DFT results

NbS in P-6m2, #187; PBEsol; N(E) within ~0.2 eV of EF: 0.594 states/eV per atom; mean magnitude of the group velocity on the Fermi surface: 5.852 10⁵ m/s; directionally averaged bare plasma frequency: 6.217 eV; ħω_p,ab: 5.625 eV; bare c-axis plasma frequency ωp,c: 7.257 eV; directionally averaged resistivity–mean free path product: 7.957 10⁻¹⁶ Ω m²